When filled skutterudite EuFe4P12 is calculated with r²SCAN, the Re εr at 633 nm wavelength is 20 and the optical dielectric constant (imaginary part, 633 nm) is 7.8.
When tetragonal N6 V2 Y3 in I4/mmm, no. 139 is calculated with r²SCAN, the Re εr at 633 nm wavelength is 13 and the optical dielectric constant (imaginary part, 633 nm) is 7.7.
When rhombohedral La3 Ni2 Zn7 in R-3m, no. 166 is calculated with r²SCAN, the Re εr at 633 nm wavelength is -6.2 and the optical dielectric constant (imaginary part, 633 nm) is 26.
We ran r²SCAN on LaIr2Ga2 in P4/nmm and found that its Re εr at 633 nm wavelength is 0.57 and its optical dielectric constant (imaginary part, 633 nm) is 23.
We ran r²SCAN on tetragonal Cu3 Pt4 Zn1 in I4/mmm, no. 139 and found that its Re εr at 633 nm wavelength is -9.5 and its optical dielectric constant (imaginary part, 633 nm) is 15.
We ran r²SCAN on hexagonal Ga9 In1 Zn2 in P6/mmm, no. 191 and found that its Re εr at 633 nm wavelength is -41 and its optical dielectric constant (imaginary part, 633 nm) is 28.
We ran r²SCAN on tetragonal As2 Co1 Pd2 Rh1 in P-4m2, no. 115 and found that its Re εr at 633 nm wavelength is 2.1 and its optical dielectric constant (imaginary part, 633 nm) is 21.
When Sr3AlV2O9 in P-3m1 is calculated with r2SCAN+U, the Re εr at 633 nm wavelength is 6.0 and the optical dielectric constant (imaginary part, 633 nm) is 0.11.